hybrid DFT (HSE06) gives an interstitial hydrogen atom paired with a tantalum atom occupying a hafnium lattice site (Hᵢ–Ta_Hf) in HfZrO₄ (hafnium zirconate) in Pc, monoclinic (N↑ − N↓ equivalent to 0 μB at q = 0 and 1 μB at q = -1, higher-lying local minimum at q = -1) (remark: such values missed their lab check) a relaxation energy (charge 0, from the geometry of charge -1) of 0.88 eV, a Huang Rhys factor (charge 0, from the geometry of charge -1) of 16, an effective phonon energy (charge 0, along the 0/-1 configuration coordinate) of 48 meV, a relaxation energy (charge -1, from the geometry of charge 0) of 0.83 eV, a Huang Rhys factor (charge -1, from the geometry of charge 0) of 15 and an effective phonon energy (charge -1, along the 0/-1 configuration coordinate) of 46 meV.
HISS gives N3≡Ga• + CH₃ near the polar-face Si₃N₄/GaN interface (d = 0.6 Å into GaN, interface 1: Ga-polar GaN(0001)/Si₃N₄) (remark: one site in one model; the site was built around H, so may be tight; a lower structure may be missing; its depth differs with its charge; not checked against measurements) a passivation reaction energy (negative if exothermic) exchanging atoms with graphite and H2 molecules (Fermi level at mid-gap of GaN) of 0.39 eV and a passivation reaction energy (negative if exothermic) from CH4, releasing 1/2 H2 (Fermi level at mid-gap of GaN) of 1.84 eV.
PBEsol on rescaled r2SCAN geometries gives S trapped at a vacancy of O in IrO₂ (iridium(IV) oxide) in P4₂/mnm, tetragonal (S with 3 Ir and 1 O neighbors, including O vacancy formation, chemical potentials from gaseous S₂ for S and the pure element for O) (remark: not checked against measurements) a solution energy (without zero-point energy) of 1.68 eV and a solution energy (with zero-point energy from r2SCAN) of 1.75 eV.
LAK on r2SCAN geometries predicts that an O atom (bonded to 2 In, 1 Ga and 1 Zn; 2.87 Å from the defect) at an O vacancy holding one H (charge +1; as H on metal; the missing O was bonded to 2 In, 1 Ga and 1 Zn; nearest metals In at 2.0 Å, In at 2.1 Å, Ga at 2.7 Å, Zn at 2.9 Å and Zn at 3.0 Å) in amorphous mixed oxide of indium, gallium and zinc in the atomic proportions 3:2:1 (remark: such values missed their lab check; a learned potential made the glass) has a quadrupole coupling C_Q of ¹⁷O of -2.12 MHz.
r2SCAN+rVV10 predicts that a loss peak (mostly the antisymmetric deformation of CH3 bonded to N) in the infrared difference spectrum (after less before, reacting groups only, field normal to the surface, 20 cm-1 line width) of the step O-H* + O-SiMe2(NMe2)* → (O)2SiMe2* + HNMe2 (earlier: SiMe2(NMe2)2 binds at O-H and loses NMe2 as HNMe2) on hydroxylated α-Al2O3(0001), with 15.3 bridging OH per nm² (1.4 nm² cell) (remark: not checked against measurements; the product may have lower forms) has an infrared intensity lost (per cell, as that of one line of the same height) of 7.4 km/mol.
r2SCAN+rVV10 predicts that the ligand transfer F* + Zn(C2H5)2 → C2H5* + ZnF(C2H5), which hands C2H5 to a top Zr atom (originally bonded to 5 F and 3 O) on fluorinated monoclinic ZrO2(-111), with 18.0 F per nm² (1.33 nm² cell) (remark: the starting site has a lower form; the surface is metastable, as it has a lower form) has a C-Zr distance at the transition state (a bond that the reaction forms) of 2.50 Å, a Zn-F distance at the transition state (a bond that the reaction forms) of 2.02 Å, a Zn-C distance at the transition state (a bond that the reaction breaks) of 2.23 Å, a F-Zr distance at the transition state (a bond that the reaction breaks) of 2.03 Å and a lower bound on the transition state's imaginary frequency of 45 cm-1.
rev-vdW-DF2 predicts that migration of H atoms through the bulk ruthenium lattice (remark: the same calculation in r2SCAN missed its lab check) has an energy of the substitutional H above the most stable state of H there of 2.42 eV and an energy of the interstitial H above the most stable state of H there of 0.00 eV.
hybrid DFT (HSE06) predicts that La on Hf's site next to interstitial Cu in monoclinic HfO2 in P21/c (net spin 0 μB at charge 0 and 1 μB at charge -1, in a metastable form at charge 0) (remark: one charge is never the lowest (negative U)) has a transition level above valence band (0/-1) of 5.17 eV and a transition level below conduction band (0/-1) of 0.55 eV.
RPBE on rescaled r2SCAN geometries gives cleavage through a sheet of Au on Mo sites in the (100) plane of Mo (molybdenum) in Im3̄m, cubic (2.52 Au atoms/nm² (1 per 4 primitive surface cells), charge-neutral supercell, cleaved between atomic layers 1.58 Å apart) (remark: not checked against measurements; may be of another magnetic state) a change in the rigid work of separation per Au atom (from the pure crystal's) of -2.75 eV, a peak traction (in rigid separation, estimated at r2SCAN's peak opening) of 31.5 GPa and a relative change in the peak traction (from the pure crystal's, estimated at r2SCAN's peak opening) of -15.2 %.
RPBE gives a lone Ti adatom at a B-type step edge on the Ti(0001) surface (remark: functionals disagree on its spin) an energy at the step's foot relative to the terrace of -0.727 eV.
DFT (r2SCAN) predicts that an extra O atom in amorphous Ru50Zr50 (in one cell, at the highest saddle of the easiest endless path, with nearby atoms Zr 2.07, Zr 2.10, Ru 2.11, Ru 2.13 Å away) (remark: a learned potential made the glass; no mode is imaginary here, as the unstable one also moves the host) has a vibrational frequency of O in the fixed host (lowest of three modes) of 111 cm⁻¹, a vibrational frequency of O in the fixed host (middle of three modes) of 413 cm⁻¹ and a vibrational frequency of O in the fixed host (highest of three modes) of 542 cm⁻¹.
r2SCAN with a full core hole gives an O atom (neighbours Zn at 1.95 Å (which has 4 O), Zn at 1.97 Å (4 O), In at 2.13 Å (6 O), In at 2.21 Å (6 O)) in amorphous mixed oxide of indium, gallium and zinc in the atomic proportions 2:1:1 (defect-free quenched configuration #5, spectral broadening 1 eV, measured ZnO peak used as the energy calibration standard) (remark: such values missed their lab check; a learned potential made the glass) an onset of the O K-edge absorption (where the cross-section reaches 0.25 Mb) of 532.23 eV, a centroid of the O K-edge absorption (over 528 to 548 eV) of 538.33 eV, a peak energy of the O K-edge absorption (1st of 2 peaks) of 534.5 eV and a peak energy of the O K-edge absorption (2nd of 2 peaks) of 538.2 eV.
hybrid DFT (HSE06) predicts that a carbon atom occupying a silicon lattice site paired with an aluminum atom occupying a silicon lattice site (C_Si–Al_Si) in beta-trisilicon tetranitride (total magnetic moment 0 μB for q = -1 and 1 μB for q = -2) (remark: the pair isn't bound at some charges; from an extrapolated curve; such barriers missed their lab check, and real ones can be far lower) has a Marcus capture barrier (electron capture at charge -1) of 0.04 eV and a Marcus capture barrier (hole capture at charge -2) of 1.23 eV.
DD-r2SCAN gives a zirconium atom occupying a scandium lattice site paired with a fluorine atom occupying an oxygen lattice site (Zr_Sc–F_O) in cubic scandium(III) oxide in Ia3̄, cubic (lowest-energy structure taken separately for each charge) (remark: the supercell may bias an open shell's anisotropy; not checked against measurements) a slope of the formation energy with tensile biaxial strain in the (001) plane (charge -1, Fermi level at the valence band top, minimum over orientations) of -136 meV/%, a slope of the formation energy with tensile biaxial strain in the (001) plane (charge -1, Fermi level at the valence band top, maximum over orientations) of -123 meV/%, a slope of the formation energy with tensile strain under uniaxial stress along [110] (charge -1, Fermi level at the valence band top, minimum over orientations) of -69 meV/% and a slope of the formation energy with tensile strain under uniaxial stress along [110] (charge -1, Fermi level at the valence band top, maximum over orientations) of -36 meV/%.
r2SCAN+rVV10 gives SiMe3Cl adsorbed on α-quartz SiO2(0001) with 9.7 F per nm² (associative (non-dissociative) adsorption at 0.70 nm⁻²) a deformation energy of the surface of 0.02 eV, a deformation energy of the adsorbate of 0.01 eV, an interaction energy of the deformed adsorbate and surface of -0.36 eV and a nonlocal dispersion term of the adsorption energy of -0.24 eV.
r2SCAN+rVV10 gives lone sodium adatom on suspended monolayer 1H-MoSe₂ with one Mo vacancy and its entire first Se coordination shell of six atoms also vacant (transition state for permeation through the layer) a distance from the sheet's mid-plane of 0.00 Å, a Bader charge of Na of 0.79 e, a Hirshfeld moment of Na of 0.02 μB, a net spin moment of 1 μB, a shortest Na-Mo distance of 3.22 Å and a deformation energy of the sheet of 0.13 eV.